{"compound": "overall reaction RhF6(g) + 3 CH3CH2OH(g) → Rh(s) + 3 CH3CHO(g) + 6 HF(g)", "method": "RPBE//rev-vdW-DF2", "remark": "this method missed its lab check, putting depositions too far uphill", "electronic reaction energy [eV]": -5.03, "reaction free energy with each gas at 1 bar (200 °C) [eV]": -8.96, "reaction free energy with each gas at 1 bar (300 °C) [eV]": -9.69, "reaction free energy with each gas at 1 bar (400 °C) [eV]": -10.42}
{"compound": "the aqueous cleavage of the Si-N bond of Si(NHSiH3)3-NH2 (a cluster model of silicon nitride) by HF with HCl", "system": "3 further explicit waters, etchant at 1 mol/L, its parts already together, associative path", "method": "ωB97M-V/C-PCM//B3LYP-D4", "remark": "this method missed its lab check; in ωB97M-V/SMD it lies below a neighboring minimum, so is no barrier from that side", "Gibbs energy of the second transition state relative to the separated reactants (H transfer, 25 °C) [kJ/mol]": -58.0}
{"compound": "germanium-I", "system": "V_Ge-O_i pair, at the measured lattice, charge -1, spin 1/2, about Cs symmetry, nucleus: Ge with 4 Ge at 2.45 to 2.49 Å, 7.51 Å from the atom with the most spin", "method": "PBEsol on HSE06 geometries", "remark": "probably depends on the cell's size; sensitive to the k-mesh", "net spin on the atom (in its Voronoi cell) [electrons]": 0.019}
{"compound": "substitutional nitrogen impurity (N_O) in amorphous In-Ga-Zn-O of composition In:Ga:Zn = 1:4:1", "system": "O site originally coordinated by three Ga atoms at 1.80, 1.81 and 2.03 Å", "method": "r²SCAN", "remark": "a learned potential made the glass; not checked against measurements, and a related check on crystals missed; one site in one model; includes a lasting rearrangement of the glass", "transition level above valence band (+1/-1) [eV]": 1.22}
{"compound": "silicon–nitrogen bond rupture in a cluster model of polysilazane or hydrogen-rich nitride, SiH2(NH2)-NHSiH3, on reaction with the OH⁻ anion in aqueous media", "system": "plus 3 explicit H2O, etchant conc. 1 M, proceeding associatively", "method": "PBE0-D3(BJ)/SMD//B3LYP-D4", "remark": "this method missed its lab check; ωB97M-V's Si-N barriers are far below those from measured etch rates", "Gibbs energy barrier at 25 °C (largest rise from the reactants or any minimum reached first) [kJ/mol]": 50.1, "log10 of the Eyring rate per bond in s⁻¹ (25 °C, 1 mol/L of etchant)": 4.0}
{"compound": "Ca/W co-substituted Hf0.5Zr0.5O2 (monoclinic, P21/c) with cation fractions of 6.25% and 6.25%, respectively", "system": "zero pressure, one Hf14Zr14Ca2W2O64 SQS", "method": "r²SCAN", "remark": "not checked against measurements", "shortest edge of the pseudocubic cell [Å]": 5.142, "middle edge of the pseudocubic cell [Å]": 5.206, "longest edge of the pseudocubic cell [Å]": 5.315}
{"compound": "interstitial F in non-crystalline InGaZnO4", "system": "fluoride when the charge is -1, F bridging Zn, Zn and In at 2.03, 2.06 and 2.23 Å respectively, Fermi level at the CB minimum, μ_F taken from ½F2", "method": "HSE06 (relaxed in HSE06)", "remark": "a learned potential made the glass; not checked against measurements; one site in one model", "formation energy (charge -1) [eV]": -3.57}
{"compound": "copper (Cu)", "space_group": "Fm-3m", "system": "substrate-free layer, 0.72 nm thick, parallel to the (100) plane, thickness: 4 atomic layers, top-side adsorbate: ordered O at 7.8 atoms/nm², temperature: 300 K, transport direction: [001]", "method": "r²SCAN", "remark": "not checked against measurements", "ballistic conductance per width [G₀/nm]": 6.68, "ballistic conductance per cross-sectional area [×10¹⁵ S/m²]": 0.724, "ratio to the bulk's ballistic conductance per area": 0.654, "ratio to the bulk's conductivity (at the same constant relaxation time)": 0.546, "ratio to the clean film's ballistic conductance (along the same crystal direction)": 0.645}
{"compound": "amorphous multicomponent oxide with In, Ga and Zn cations in a mole ratio of 2:1:1", "system": "In atom (bonded to 6 O at 2.08 to 2.24 Å), quenched, defect-free, sample ID 1", "method": "r2SCAN with semicore states", "remark": "such values missed their lab check, which had only other elements; a learned potential made the glass", "quadrupole coupling C_Q of ¹¹⁵In [MHz]": 220}
{"compound": "polar orthorhombic (Pca21) Hf0.5Zr0.5O2 with Al on 6.25% of the cation sites and compensating vacancies on 1.56% of the O sites", "system": "stress-free, one quasi-random Hf15Zr15Al2O63 cell, single domain, axis 1 the long one and 3 along the polarization as counted from fluorite", "method": "GGA-PBEsol", "remark": "not checked against measurements", "elastic constant C44 [GPa]": 64, "elastic constant C55 [GPa]": 53, "elastic constant C66 [GPa]": 96}
{"compound": "Ag at the (11-21)[1-100] symmetric tilt grain boundary in hcp Ru", "system": "one solute atom per 0.84 nm²", "method": "r²SCAN", "remark": "this method missed its lab check", "segregation energy from a substitutional site in bulk Ru (negative if bound) (most stable site) [eV]": -0.49}
{"compound": "gaseous RuF(CO)4", "system": "name: tetracarbonylfluororuthenium", "method": "r2SCAN-D4//ωB97X-D3(BJ)", "remark": "not checked against measurements", "vertical ionization energy [eV]": 8.11, "adiabatic ionization energy [eV]": 7.75, "vertical electron affinity [eV]": 2.06, "adiabatic electron affinity [eV]": 2.75, "anion vertical detachment energy [eV]": 3.67}
{"compound": "Ti-site-substituted SrTiO3 in the perovskite structure (1 Hf per 4 f.u.)", "system": "epitaxial (001) film, 0% in-plane biaxial strain, P1 symmetry, axes a_pc ≤ b_pc", "method": "DFT-LDA", "remark": "not checked against measurements; for one orientation of the dopants; its symmetry isn't settled; omits the quantum motion that keeps real SrTiO3 non-polar; includes local shifts around the defects", "mean polar displacement of Ti along a [Å]": 0.043, "mean polar displacement of Ti along b [Å]": 0.036, "mean polar displacement of Ti along c [Å]": 0.067}
{"compound": "the gas-phase dissociative ionization e⁻ + ZnFCl → ZnCl⁺ + F + 2 e⁻", "method": "B2GP-PLYP-D3(BJ)//ωB97X-D3(BJ)", "remark": "not checked against measurements", "thermochemical threshold energy at 0 K [eV]": 14.04}
{"compound": "(10-10) surface of AlN with one NH2 group bonded to each outermost aluminum and one hydrogen atom to each outermost nitrogen", "system": "band of the C-H stretch of CH3 bonded to N (the 2nd highest in wavenumber of 3 such; 2 modes per cell) at the reacting site after the step N-H* + Hf(NEtMe)4 → N-Hf(NEtMe)3* + HNEtMe, A_cell = 0.9 nm²", "method": "rev-vdW-DF2", "remark": "the product may have lower forms", "harmonic wavenumber (intensity-weighted mean) [cm-1]": 2878}
{"compound": "ferroelectric LiNbO3", "space_group": "R3c", "system": "Si on Li's site, with the pure elements as reservoirs", "method": "r2SCAN with HSE06 band edges", "remark": "not checked against measurements", "formation energy with Fermi level in mid gap [eV]": -2.83, "most stable charge with Fermi level in mid gap [e]": 3}
{"compound": "the gas-phase ion-pair formation e⁻ + C3F8 → C2F5⁻ + CF3⁺ + e⁻", "system": "parent molecule: octafluoropropane", "method": "B2GP-PLYP-D3(BJ)//ωB97X-D3(BJ)", "remark": "not checked against measurements", "thermochemical threshold energy at 0 K [eV]": 11.08}
{"compound": "gaseous InCl3(thf)", "system": "thf: tetrahydrofuran", "method": "PBE0-D3(BJ)", "shortest In-Cl distance (centre to ligand) [Å]": 2.319, "longest In-Cl distance (centre to ligand) [Å]": 2.335, "In-O distance (centre to ligand) [Å]": 2.225, "intrinsic atomic orbital charge on the central In [e]": 1.00, "Bader charge on the central In [e]": 1.71}
{"compound": "disilicon dinitride oxide (Si2N2O)", "system": "O PKA, sinoite lattice with c < b < a, 2-fold Si-coordinated site, cell size 200 atoms, temperature 0 K, knock-on direction ca. 3° from antiparallel to a site-to-neighbour bond, 29° off the vector to a bonded neighbour, 99° off the c axis, N atom 2.7 Å ahead with a lateral offset of 0.5 Å, one simulation with 20.6 eV transferred to the struck atom", "method": "r²SCAN", "remark": "not checked against measurements", "energy stored in the relaxed damage [eV]": 8.46}
{"compound": "OH-terminated amorphous SiO2 (4.1 OH nm⁻²)", "system": "band of the torsion of OH bonded to Si (the lower in wavenumber of 2 such; one mode per cell) at the reacting site after the step O-H* + SiMe3(NMe2) → O-SiMe2(NMe2)* + CH4, A_cell = 1.5 nm²", "method": "r2SCAN+rVV10", "remark": "one small patch, and a learned potential made the glass; noisy force constants; the product may have lower forms", "share of the named motion in the band [%]": 46}
{"compound": "amorphous In-Ga-O with In:Ga = 3:1", "system": "Ga atom (bonded to 4 O; to 5 O without the defect; 2.44 Å from the defect) at an O vacancy holding one H (charge +1; as H on metal; the missing O was bonded to 1 In and 2 Ga; nearest metals Ga at 1.7 Å, In at 2.2 Å, Ga at 2.4 Å, Ga at 2.7 Å and Ga at 3.5 Å)", "method": "r²SCAN", "remark": "not checked against measurements; a learned potential made the glass; without the cell's charged background, about 0.2 eV higher per unit of positive charge; with the core hole its sign may differ", "initial-state Ga 1s binding-energy shift (relative to its element's mean in the defect-free film) [eV]": 0.30, "initial-state Ga 1s binding-energy shift (relative to the same atom without the defect) [eV]": 0.33}
{"compound": "Co dissolved interstitially in a-SiCN:H with 39% H", "system": "E_F = (E_VBM + E_CBM)/2", "method": "r2SCAN+rVV10 on r2SCAN geometries", "remark": "not checked against measurements; the glass is a bond-switching model", "most stable charge state [e]": 0.00}
{"compound": "a-Si3N4 with 4.3 NH2/nm² and 4.3 NH/nm²", "system": "HfI4 adsorbed on a full inhibitor layer of acetylacetone (enol) (bound by Hacac + NH2* → C5H7O2* + NH3; 3.4 per nm²), less one molecule per cell,, slab cell with a surface area of 1.16 nm²", "method": "r2SCAN+rVV10", "remark": "not checked against measurements; one patch of a glass that a learned potential made; the slab has a lower form", "molecular adsorption energy (negative if bound) [eV]": -1.66}
{"compound": "the reaction MoI* + H* → Mo* + HI* on Mo(111)", "method": "r2SCAN+rVV10//rev-vdW-DF2", "remark": "the same calculation in rev-vdW-DF2 missed its lab check", "activation barrier from the separately adsorbed reactants [eV]": 2.73}